formula	space group	functional	C_abs/V of a small sphere in water (400–700 nm) [μm²/μm³]	C_abs/V of a small sphere in water (700–1350 nm) [μm²/μm³]
monoclinic SnRhTe₄	C2/m	r2SCAN+rVV10	11	4.4
Ca2NiCu3Sn4	P-4m2	r2SCAN meta-GGA	22	5.4
A15 Nb₃Si	Pm-3n	r2SCAN meta-GGA	11	3.8
rhombohedral Ni₂Ac₂Br	R-3m	r2SCAN+rVV10	20	6.7
monoclinic BiSn₂Mg₈	C2/m	r2SCAN meta-GGA	9.6	3.4
tetragonal InSr₄O₅	I4	r2SCAN meta-GGA	1.7	9.6
tetragonal Sn₄AsTe₃	P4/mmm	r2SCAN+rVV10	8.2	1.5
tetragonal Zn₂PdMg₃	P4/mmm	r2SCAN meta-GGA	11	1.7
BaMg2In3	Cmcm	r2SCAN meta-GGA	13	4.0
rhombohedral Al₃Pt₄Y	R-3m	r2SCAN meta-GGA	23	3.8
tetragonal Co₂MnTi₃	P4/mmm	r2SCAN meta-GGA	7.7	3.8
tetragonal AgRh₅Mg₂B₂	P4/mbm	r2SCAN meta-GGA	18	4.9
tetragonal ZnVLa₂N	P4/mmm	r2SCAN meta-GGA	18	6.1
monoclinic Zn₃CuSc	P2₁/m	r2SCAN meta-GGA	19	4.8
orthorhombic dititanium oxide	Pnnm	r2SCAN meta-GGA	12	4.4
orthorhombic CuPdSr	Imma	r2SCAN meta-GGA	23	5.4
trigonal Au₇Pd₂	P-31m	r2SCAN meta-GGA	23	4.5
BiCu2Se3	C2/m	r2SCAN+rVV10	9.8	6.7
orthorhombic PdAgTe₂	Pmma	r2SCAN meta-GGA	34	4.4
tetragonal Ir₄Co₅	I4/mmm	r2SCAN meta-GGA	10	2.8
HfZr6Nb	Amm2	r2SCAN meta-GGA	13	3.5
tetragonal Ga₂Mo₅Ti	P-4m2	r2SCAN meta-GGA	8.8	3.6
orthorhombic AlY₂Se	Cmcm	r2SCAN meta-GGA	26	9.2
rhombohedral Al₃PtPd₃Ge	R3	r2SCAN meta-GGA	14	4.2
Nb5Rh4Cu	P4/mmm	r2SCAN meta-GGA	11	4.6
monoclinic Nb₂ZrCa₃N₆	C2/m	r2SCAN meta-GGA	8.0	22
LaRuAl4Ge2	P4/mmm	r2SCAN meta-GGA	13	4.3
orthorhombic Sn₂RhNi	Pmc2₁	r2SCAN meta-GGA	14	4.4
Y2MgIn9	P4/mmm	r2SCAN meta-GGA	10	2.3
tetragonal AlGa₆	P4/mmm	r2SCAN meta-GGA	2.9	1.1
D022 tantalum trialuminide	-	r2SCAN meta-GGA	5.5	1.9
cubic aluminum	Pm-3n	r2SCAN meta-GGA	2.1	0.51